We ran vdW-DF-cx on Pb5Ge3O11 [P3] and found that its formation energy is -1.48 eV per atom.

We ran r2SCAN0 on rock-salt hafnium(III) nitride and found that its formation energy is -1.87 eV per atom. When HfN (Fm-3m) is measured, the formation enthalpy is -88.2 kcal/mol (B1, 298 K).

When tetragonal thorium oxide sulfide [P4/nmm] is calculated with vdW-DF-cx, the formation energy is -3.19 eV per atom.

We ran vdW-DF-cx on cubic AlTiNi2 [Fm-3m] and found that its formation energy is -0.64 eV per atom.